{"formula": "polar orthorhombic (Pca21) Hf0.5Zr0.5O2 with Lu on 6.25% of the cation sites and compensating vacancies on 1.56% of the O sites", "case": "(111) film at +2% biaxial strain, one quasi-random Hf15Zr15Lu2O63 cell, uniform polarization reversal with oxygen crossing the cation planes, through Pbcm", "xc": "HSE06 on r²SCAN+rVV10 geometries", "computed band gap (at the transition state) [eV]": 4.89}
{"formula": "bilayer of GaSe-type GaInSe2 (Se-Ga-In-Se from the bottom) in AbbA BccB stacking", "case": "atomic planes listed from the bottom, A/B/C for anions and a/b/c for cations", "xc": "rev-vdW-DF2", "remark": "not checked against measurements", "computed band gap [eV]": 0.92}
{"formula": "Y/P co-doped tetragonal Hf₀.₅Zr₀.₅O₂ (P42/nmc) with 3.12% Y and 3.12% P on the cation sites", "case": "unstressed, disorder represented by a single Hf₁₅Zr₁₅YPO₆₄ quasirandom cell", "xc": "HSE06 on r²SCAN+rVV10 geometries", "remark": "not checked against measurements", "computed band gap (counting any defect levels) [eV]": 5.90}
{"formula": "polar orthorhombic (Pca21) HfO2 with Ba on 6.25% of the cation sites and Nb on 12.5% of the cation sites", "case": "stress-free, one quasi-random Hf26Nb4Ba2O64 cell, uniform polarization reversal through the tetragonal structure", "xc": "HSE06 on r²SCAN+rVV10 geometries", "computed band gap (at the transition state) [eV]": 4.15}